Calculated properties

With r2SCAN meta-GGA, we obtain for diffusion of the Mn_Ti-V_Ti complex in delta-TiN (path: the lowest for long-range travel) (remark: not checked against measurements) a diffusion barrier of 3.49 eV.
Calculations on diffusion of the W self-interstitial along the coincidence interface of tetragonal WSi2(110) with Ti-terminated TiN(111) (coincidence-site match of 4:9 surface cells, θ = 0.2°, TiN strain 1.2%, 0.4%) with DFT (PBEsol) (remark: the same calculation in r2SCAN missed its lab check; an idealized interface; may depend on the cell's width; the defect's lowest form includes an antisite, and might come apart; a path might leave an antisite behind) yield an activation energy for migration along [-111] of 2.57 eV, a migration activation energy in-plane, at right angles to [-111] of 2.57 eV, a minimum migration barrier over directions, relative to the bulk value of 0.99 eV and a migration barrier in the easiest direction minus the bulk's, plus the segregation energy of -2.92 eV.
With PBEsol on r²SCAN geometries, we obtain for Sb migration by the vacancy mechanism in NbAl3 [I4/mmm] (on Al's site, paired with a vacancy of Al) (remark: not checked against measurements; activation energies built on it missed their lab check) a migration energy in the (001) plane of 1.04 eV, an upper bound on the migration barrier for three-dimensional diffusion of 1.95 eV and a highest saddle-point energy for solute jumps, relative to the most stable solute–vacancy pair of 1.03 eV.
With optB86b-vdW on r²SCAN geometries, we obtain for indium diffusing by the vacancy mechanism in TaN [P-62m] (occupying the Ta lattice site, associated with a missing Ta atom) (remark: not checked against measurements; activation energies built on it missed their lab check) a migration energy in the (001) plane of 4.41 eV, an upper bound on the migration barrier for three-dimensional diffusion of 6.00 eV and a highest saddle-point energy for solute jumps, relative to the most stable solute–vacancy pair of 0.71 eV.